At the B3LYP-D4/C-PCM with no outer waters level, [WF5(OH)]- (solvent: water) (spin-1/2 octahedral complex) shows a shortest W–F bond length of 1.889 angstrom, a longest W–F bond length of 1.978 angstrom and a W–OH bond length of 1.923 angstrom.